Calculated properties

compound & system & functional & remark & result \\
\hline
aqueous [Cu(P2O7)(H2O)4]²⁻ & octahedral, doublet, ligand bound by 2 phosphoryl O; ligand, in any protonation state: pyrophosphate & ωB97M-V/SMD//B3LYP-D4 with no outer waters & - & Wiberg bond order from Cu to the ligand's phosphoryl O 0.25; lowest Wiberg bond order from Cu to water 0.05; highest Wiberg bond order from Cu to water 0.15 \\
intermediate in the aqueous cleavage of the Si-O bond of Si(OH)3-OB(OH)3⁻ (a cluster model of borosilicate glass) by HF & 3 further explicit waters, etchant at 1 mol/L, associative path; at this point: adduct & ωB97M-V/SMD//B3LYP-D4 & - & Si-O Wiberg bond order (bond to the leaving group) 0.39; intrinsic atomic orbital charge on the central Si 1.91 e; intrinsic atomic orbital charge on the leaving O -0.74 e; Si-F Wiberg bond order (new bond) 0.50 \\
SiN:H (amorphous, H content 20 at.%, model Si44N62H26) & reaction Si-N + HBr → Si-Br + H-N of one molecule with one Si-N bond, mean over 2 typical bonds & PBE0-D3(BJ) on r2SCAN+rVV10 geometries & the same calculation in r2SCAN+rVV10 missed its lab check on reaction energies; the glass is a bond-switching model; many such bonds gave no path; at some sites it includes a lasting rearrangement of the glass & reaction energy (from the free gas and the empty glass, negative if favourable) -0.32 eV \\
hafnon (HfSiO4) & H_{i}-H_{i} associate, charge -2, C2 symmetry, local vibrational mode: the 3rd highest of 4, shared by the defect's H and H & RPBE at r2SCAN's lattice & - & harmonic wavenumber 1333 cm-1 \\